{"compound": "Ag-doped (11-24)[1-100] symmetric tilt grain boundary in hcp Ru", "system": "solute coverage of 1.55 nm⁻²", "method": "r²SCAN", "remark": "this method missed its lab check", "impurity segregation energy at its preferred segregation site, relative to its preferred site in bulk ruthenium (negative if bound) [eV]": -1.25}